Calculated properties

r²SCAN on HSE06 geometries gives the C_N-Hf_Al associate in AlN (charge +1, spin 1/2, about C3v symmetry, nucleus: Al with 3 N at 1.87 to 1.89 Å and 1 C at 1.97 Å, 1.97 Å from the atom with the most spin, mean of 3 alike) a ²⁷Al quadrupolar coupling constant of 2.71 MHz and a Voronoi atomic spin population ρ of 0.003 electrons.
r²SCAN+rVV10 predicts that (Hf, C)-codoped rock-salt AlN with 2.08% of the cations replaced by Hf and 2.08% of the anions by C (unstressed, disorder represented by a single Al47HfCN47 quasirandom cell) (remark: this method missed its lab check) has an energy relative to the wurtzite-type (B4) structure of 303.6 meV per formula unit.
r²SCAN-D4//ωB97X-D3(BJ) predicts that the gas-phase dissociative ionization e⁻ + SbMe2(NHtBu) → SbMe2 + NHtBu⁺ (rearranged) + 2 e⁻ (remark: not checked against measurements) has a thermodynamic energy threshold E_thr at 0 K of 7.36 eV.
r²SCAN with semicore states gives a Ga atom (bonded to 4 O at 1.84 to 1.94 Å) in a-GaZnO (Ga:Zn = 1:1) (quenched structure 7, no defects) (remark: such values missed their lab check; a learned potential made the glass) a nuclear quadrupole coupling constant C_Q of ⁷¹Ga of 27.1 MHz.
HSE06 ΔSCF on r²SCAN+rVV10 geometries predicts that a Si atom (in Cl4Si2; bonded to 2 Cl and Si, and to O of the surface; one of 2 alike) of reacted Si2Cl6 (split into Cl4Si2 (on La and O) and 2 × Cl (on La)) on La2O3(0001) (hexagonal phase, clean surface) (at a coverage of 0.83/nm²) (remark: not checked against measurements; other products may be lower; a little less sure, as it converged slowly) has a BE(Si 2p3/2) − BE(Si 2p3/2, Si bonded to 3 Cl and Si in Si2Cl6 gas) of -2.44 eV.
r²SCAN+rVV10 + SOC predicts that single Pt adatom on a freestanding 1T-ZrS2 monolayer (remark: one charge is never the lowest in HSE06 (negative U); such values missed their lab check) has a (0/+) CTL above the VBM of 0.13 eV, a (0/+) CTL below the CBM of 1.37 eV and an ε(+1/0) − E_vac of -6.63 eV.
r2SCAN predicts that interstitial N at the Frank partial of vacancy type in Si (Fd-3m) (Burgers vector 1/3⟨111⟩, line along ⟨110⟩, fault plane (111), core structure: 5/7 ring, with every atom fourfold, one defect per 15.4 Å of line) has a distance between N and its closest neighboring atom at the core, charge 0 of 1.74 Å, a net atomic charge of N at the dislocation core from Löwdin population analysis, charge state 0 of -0.93 e, a Hirshfeld-projected atomic moment of nitrogen at the dislocation core for defect charge 0 of 0.01 Bohr magnetons, a lowest-energy site to core center distance (q = 0) of 1.4 Å and an excess Voronoi volume, in the undecorated dislocation core, of the lowest-energy site for defect charge 0 of 2.2 %.
RPBE//rev-vdW-DF2 gives the surface reaction N2H4* → NH2NH* + H* over Mo(110) in the presence of 2.3 adsorbed acac groups per nm² (1.75 nm² cell, acac: acetylacetonate) (remark: not checked against measurements; the layer has a lower arrangement that the search missed) an energy change of the surface reaction, each species adsorbed on its own of -0.66 eV.
r²SCAN+rVV10 predicts that Cl/O/W(110) (14.2 Cl nm⁻² adsorbed after ½ ML O in threefold hollows with 2×1 order) (1.13 nm² surface cell) (remark: a rebuilt layer, which a real surface needn't reach; from a provisional projection) has a mean ICOHP per Cl–W bond, added Cl with 1 W neighbours of -5.18 eV and a mean ICOBI per Cl–W bond, added Cl with 1 W neighbours of 0.93.
r2SCAN predicts that the As_La defect in rhombohedral perovskite LaAlO3 has a nearest-neighbour As–O distance, charge state -2 of 1.97 Å and a displacement of As from the lattice site in charge state -2 of 0.68 Å.
r²SCAN+rVV10 predicts that the band of the symmetric N-H stretch of hydrogen-bonded NH2 bonded to Si (one mode per cell) at the reacting site before the step N-MoF5* + N2H4 → N-MoF4(NHNH2)* + HF (earlier: MoF6 binds at N-H and loses F as HF; one surface proton had also moved) on (0001)-oriented β-Si3N4 with 6.0 NH2 and 6.0 NH surface species per nm² (cell area 1.5 nm²) has a H-bond distance from H to the acceptor F or N of 2.38 Å.
LAK on r²SCAN geometries predicts that a Zn atom (bonded to 4 O at 1.95 to 2.08 Å) (the higher in coupling of 2 such) in a-GaZnO (Ga:Zn = 1:5) (quenched structure 5, no defects) (remark: such values missed their lab check; a learned potential made the glass) has a ⁶⁷Zn quadrupolar coupling constant C_Q of 19.7 MHz.